[HSE06-D3(BJ)//r2SCAN+rVV10] non-crystalline SiO2 with 4.1 surface OH groups per square nanometer, reaction O-H* + HfI4 → O-HfI3* + HI at a full inhibitor layer of acetic acid (bound by AcOH + OH* → C2H3O2* + H2O; 3.4 per nm²), less one molecule per cell,, surface cell area 1.45 nm² (remark: not checked against measurements; an unconfirmed saddle; one patch of a glass that a learned potential made; the slab has a lower form): transition-state energy (relative to the separated reactants) = -1.00 eV, activation barrier (from the adsorbed state) = 0.58 eV, shift of the transition-state energy by the inhibitor (inhibited less uninhibited surface, each at its best site) = -0.06 eV